Rh3Pb2S2 in R-3m
functional: DFT-PBEsol
volume per atom: 18.5 Å³ per atom

monoclinic Co2PdSi3Ti3 in Cm, #8
functional: DFT-r2SCAN
volume per atom: 14.7 Å³ per atom